Calculated properties

At the HLE17 level, a (001) film of TaMo (t_film ≈ 11 Å, surface ∥ parent {110}_cubic) shows a density of states N(E) averaged over approximately EF ± 0.2 eV of 0.734 states/eV per atom.
According to hybrid DFT (HSE06), a (10-10)-oriented trigonal Ta3W4Mo2 surface [No. 164] (film thickness 7.8 Å) has a density of states N(E) averaged over approximately EF ± 0.2 eV of 0.660 states/eV per atom.
According to hybrid DFT (HSE06), a (10-10)-oriented hexagonal MgCu3Ga2 surface [No. 194] (film thickness 3.6 Å) (remark: doubtful) has a density of states N(E) averaged over approximately EF ± 0.2 eV of 0.298 states/eV per atom.
According to DFT-PBEsol, a (010)-oriented orthorhombic HfPtSi2 surface [No. 31] (film thickness 17.1 Å) (remark: doubtful) has a density of states N(E) averaged over approximately EF ± 0.2 eV of 0.394 states/eV per atom.
According to DFT-PBEsol, a (110)-oriented tetragonal ScTiO surface [No. 129] (film thickness 4.4 Å) has a density of states N(E) averaged over approximately EF ± 0.2 eV of 0.632 states/eV per atom.
At the hybrid DFT (HSE06) level, a (100) film of LaPdSb2 (~9 Å thick, outermost Sb replaced by Sn) (remark: doubtful) shows a density of states N(E) averaged over approximately EF ± 0.2 eV of 0.355 states/eV per atom.
According to HSE03, a (110)-oriented tetragonal Ti4IrCu surface [No. 123] (film thickness 4.2 Å) has a density of states N(E) averaged over approximately EF ± 0.2 eV of 0.923 states/eV per atom.
At the DFT (r2SCAN) level, a (100) film of Fe2O3 (~10 Å thick, outermost Fe replaced by Co) (remark: doubtful: the cell isn't fully relaxed) shows a density of states N(E) averaged over approximately EF ± 0.2 eV of 0.226 states/eV per atom, a spin polarization around the Fermi energy of -95.11 % and a maximum site-projected spin moment of 3.888 μB.
According to DFT (r2SCAN), a sheet of orthorhombic WReS4 [No. 59] (layer count 1) has a density of states N(E) averaged over approximately EF ± 0.2 eV of 0.491 states/eV per atom.
At the HSE12 level, a (100)-oriented tetragonal HfZrAg surface [No. 129] (film thickness 7.7 Å) shows a density of states N(E) averaged over approximately EF ± 0.2 eV of 0.456 states/eV per atom.
According to DFT (r2SCAN), a (11-20)-oriented rhombohedral Y2SiSe surface [No. 166] (film thickness 6.1 Å) has a density of states N(E) averaged over approximately EF ± 0.2 eV of 0.739 states/eV per atom.
According to vdW-DF3-opt1, the (111) surface of Ni2Si [Fm-3m] (9.1 Å film) has a density of states N(E) averaged over approximately EF ± 0.2 eV of 0.522 states/eV per atom.
At the DFT (LDA) level, a (101)-oriented tetragonal Zr4NiBi2 surface [No. 140] (film thickness 11.5 Å) shows a density of states N(E) averaged over approximately EF ± 0.2 eV of 1.041 states/eV per atom.
At the hybrid DFT (HSE06) level, a (11-20)-oriented trigonal Ti2TaMo3 surface [No. 156] (film thickness 9.1 Å) shows a density of states N(E) averaged over approximately EF ± 0.2 eV of 0.799 states/eV per atom.
At the DFT-PBEsol level, a (100)-oriented tetragonal TiFe2Co5 surface [No. 139] (film thickness 5.8 Å) (remark: doubtful) shows a density of states N(E) averaged over approximately EF ± 0.2 eV of 1.022 states/eV per atom, a spin polarization around the Fermi energy of -59.23 % and a maximum site-projected spin moment of 2.884 μB.
According to HSE03, a (100)-oriented monoclinic IrCu surface [No. 12] (film thickness 10.7 Å) has a density of states N(E) averaged over approximately EF ± 0.2 eV of 0.924 states/eV per atom.
At the hybrid DFT (HSE06) level, a (100)-oriented orthorhombic Ag5Se2S surface [No. 44] (film thickness 8.8 Å) shows a density of states N(E) averaged over approximately EF ± 0.2 eV of 0.291 states/eV per atom.
At the DFT (r2SCAN) level, the (100) surface of Pd2Al [Pnma] (10.8 Å film) shows a density of states N(E) averaged over approximately EF ± 0.2 eV of 0.386 states/eV per atom.
At the hybrid DFT (HSE06) level, a (100)-oriented tetragonal CoPtNi2 surface [No. 119] (film thickness 7.2 Å) (remark: doubtful: the run may have ended in a false, metastable or unconverged electronic or spin state) shows a density of states N(E) averaged over approximately EF ± 0.2 eV of 0.204 states/eV per atom, a spin polarization around the Fermi energy of 7.21 % and a maximum site-projected spin moment of 2.419 μB.
According to hybrid DFT (HSE06), a (11-20)-oriented hexagonal Mg3Ga surface [No. 187] (film thickness 9.5 Å) (remark: doubtful) has a density of states N(E) averaged over approximately EF ± 0.2 eV of 0.350 states/eV per atom.
At the hybrid DFT (HSE06) level, a (100)-oriented tetragonal HfTaAg surface [No. 129] (film thickness 13.5 Å) shows a density of states N(E) averaged over approximately EF ± 0.2 eV of 0.749 states/eV per atom.
According to hybrid DFT (HSE06), the (110) surface of Pt3Si [C2/m] (9.1 Å film) has a density of states N(E) averaged over approximately EF ± 0.2 eV of 0.408 states/eV per atom.
According to PBEsol+SOC, a (001) film of CeTeCl (~8 Å thick, outermost Te replaced by S) has a density of states N(E) averaged over approximately EF ± 0.2 eV of 2.658 states/eV per atom, a maximum site-projected spin moment of 0.942 μB and a max. abs. orbital moment on a single atom of 0.999 μB.
According to WC, a (110)-oriented tetragonal MgSc2Co surface [No. 123] (film thickness 8.8 Å) has a density of states N(E) averaged over approximately EF ± 0.2 eV of 0.840 states/eV per atom and a maximum site-projected spin moment of 0.002 μB.
According to TM, a (001) film of Ra2AuO3 (~13 Å thick, indexed on the ordered crystal's axes, outermost Ra replaced by Ba) has a density of states N(E) averaged over approximately EF ± 0.2 eV of 0.081 states/eV per atom.
At the DFT (LDA) level, monoclinic TaPtSe2Te2 [No. 6] (remark: doubtful: the average over energy may be far from the value at the Fermi level itself, and can even change the other way) shows a density of states N(E) averaged over approximately EF ± 0.2 eV of 0.566 states/eV per atom.
At the DFT (LDA) level, a (100)-oriented tetragonal Pd3Au surface [No. 139] (film thickness 3.9 Å) shows a density of states N(E) averaged over approximately EF ± 0.2 eV of 2.004 states/eV per atom.
According to DFT (r2SCAN), a (110)-oriented tetragonal Ta5Pd surface [No. 123] (film thickness 7.0 Å) has a density of states N(E) averaged over approximately EF ± 0.2 eV of 1.189 states/eV per atom.
At the DFT (r2SCAN) level, the (100) surface of TiCuGeSi [P4/nmm] (3.6 Å film) shows a density of states N(E) averaged over approximately EF ± 0.2 eV of 0.436 states/eV per atom.
According to rMS-RPBEl, trigonal PdNiIn3 [No. 164] has a density of states N(E) averaged over approximately EF ± 0.2 eV of 0.314 states/eV per atom.
At the r2SCAN+rVV10+SOC level, a (11-20)-oriented rhombohedral NiTe surface [No. 160] (film thickness 15.5 Å) shows a density of states N(E) averaged over approximately EF ± 0.2 eV of 0.494 states/eV per atom.
At the DFT (r2SCAN) level, a (001) film of SrMg2Ag (with a thickness of about 13 Å) (remark: doubtful) shows a density of states N(E) averaged over approximately EF ± 0.2 eV of 0.527 states/eV per atom.